We ran HSE06-D3(BJ)//r2SCAN+rVV10 with a ωB97M-V cluster correction on the etch step (*Si)3Si• + COF2(g) → (*Si)3SiF + COF(g) (the dangling bond taking F from COF2) on Si(111) with one F bonded to every outermost Si atom (1.15 nm^2 surface supercell) (remark: not checked against measurements) and found that its adsorption energy of the unreacted molecule (negative = exothermic) is -0.24 eV, its ΔE_rxn (separated reactants → separated products) is -0.42 eV, its reaction energy before product desorption, relative to the separated reactants is -0.53 eV and its reaction energy of the product desorption step is 0.12 eV.
When the reaction [C5H7O2]* + Mo(C6H6)2 → [C5H7O2]Mo(C6H6)* + C6H6 at a full inhibitor layer of acetylacetone (enol) (bound by Hacac → C5H7O2* + ½ H2; 3.3 per nm²) on bare Mo(110) surface (simulation cell cross-section 1.54 nm²) is calculated with optB88-vdW//r2SCAN+rVV10 (remark: not checked against measurements; a structure isn't fully relaxed; from a constrained structure, not a true saddle; the true top may be higher), the apparent activation energy relative to the separated reactants is 0.98 eV.